Calculated properties

Compound & Symmetry & Functional & Density ρ [g/cm³] & Energy relative to competing phases [meV/atom] & Cohesive energy per atom [eV atom⁻¹] \\
\hline
KInI₂Br₂ & Cc & r2SCAN+rVV10 & 3.84 & 17 & 2.73 \\
ordered Hf₀.₅Zr₀.₅Se₁.₅S₁.₅ & Pm & r2SCAN+rVV10 & 5.69 & 14 & 5.08 \\